Compound; Symmetry; System; Theory; Remark; Result
tetragonal HfCu4Zn4(110) slab; #139; 11.9 Å film; PET-MAD-S 1.6 (machine-learned potential); -; surface energy σ 1.29 J m⁻²
MgSiPAs; -; (010)-oriented film, about 8 Å thick ({110} on the underlying tetragonal axes), with Sb for the outermost As; GGA-PBEsol; -; ionization energy 5.07 eV
HgZn3Te4; Cm; -; MACE-MPA-0 (machine-learned potential); -; "G_VRH 18.00 GPa; VRH Young's modulus 47.27 GPa; Poisson's ratio ν_H in the Hill approximation 0.313; speed of sound (longitudinal, polycrystalline) 3.326 km/s; shear sound speed (polycrystalline) 1.736 km/s; Debye temperature from elastic constants 183.1 K"
cubic Hf3Ag; #223; -; PET-OMAD-S (machine-learned potential); -; "G_VRH 43.23 GPa; VRH Young's modulus 114.9 GPa; C11 192.8 GPa; C12 71.41 GPa; C44 34.36 GPa; maximum zone-centre phonon frequency ω_max of the modelled cell 188.0 cm⁻¹"
trigonal LiLuTe2(11-20) slab; #164; 6.3 Å film; LDA; -; calculated energy gap 1.22 eV
HfSn2Se6; -; Sc incorporated on the Hf sublattice in a sheet, 1 in 4; LDA; -; "calculated widest gap in the density of states around E_F 0.246 eV; calculated occupied-unoccupied gap 0.000 eV"
CsTl2NbTe4; I-42m; -; HSE; -; calculated smallest valence-to-conduction band gap at the same k-point 2.326 eV
cubic ScPtPdIn; #216; Tl incorporated on the In sublattice, 1 in 8; r2SCAN+SOC; -; density of states N(E) averaged over approximately E_F ± 0.4 eV 0.461 states/eV per atom
tetragonal Sr6Sb3O2(101) slab; #139; 14.6 Å film; HSE; -; electron work function 3.21 eV
NaBa2RuO6; -; (110)-oriented film, about 12 Å thick, with S for the outermost O; HSE; -; largest local magnetic moment (spin contribution) 1.330 μ_B
tetragonal Ti3VCo4; #123; Mg incorporated on the Ti sublattice (14-fold site), 1 in 12; GGA-PBEsol; doubtful; cell spin magnetic moment 15.81 μ_B
rhombohedral MgSc4PdCu2; #166; Ni incorporated on the Pd sublattice, 1 in 4; GGA-PBEsol; -; substitution energy E_sub 0.77 eV
OsHCl6; C2/m; -; r2SCAN+rVV10; -; "lattice constant a 6.174 Å; b 10.47 Å; c lattice constant 6.025 Å"
Sr2TiO3F2; P4/nmm; -; SevenNet-l3i5 (machine-learned potential); -; formation energy per atom -3.40 eV atom⁻¹
monoclinic SrMg5Se6; #12; -; GGA-PBEsol; -; V/N 21.8 Å3/atom
Pt2Ni3Al5; P4/mmm; (110) surface, 4.2 Å film; GGA-PBEsol; -; electron work function 4.91 eV
monoclinic NaZr2VF11; #12; O incorporated on the F sublattice (site 4 of 5), 1 in 22; GGA-PBEsol; -; substitution energy E_sub 1.15 eV
cubic Na3NbSe4(001) slab; #217; 7.4 Å film; HSE; -; conduction band minimum below the vacuum level 4.06 eV
Sc6SnSe5; C2/m; neutral Se vacancy (site 3 of 3), 36-atom cell, from the pure elements; GGA-PBEsol; -; ΔE_f 3.79 eV
hexagonal MgTi5(11-20) slab; #187; 7.3 Å film; HSE; -; density of states N(E) averaged over approximately E_F ± 0.2 eV 0.625 states/eV per atom
Au5Ag2Al; Pbam; (100) surface, 14.0 Å film; PET-OMAD-S (machine-learned potential); -; surface energy σ 1.15 J m⁻²
tetragonal BaCaZn; #129; Cu incorporated on the Zn sublattice, 1 in 8; GGA-PBEsol; -; density of states N(E) averaged over approximately E_F ± 0.4 eV 0.928 states/eV per atom
CaNi4Si2; P42/mnm; -; HSE; -; density of states N(E) averaged over approximately E_F ± 0.4 eV 0.375 states/eV per atom
triclinic AgMnInTe3; #1; neutral antisite Ag on the Mn sublattice, 36-atom cell; GGA-PBEsol; doubtful: the moment doesn't fit the electron count, so bands are partly filled on this k-mesh; "cell spin magnetic moment 4.173 μ_B; largest local magnetic moment (spin contribution) 4.136 μ_B"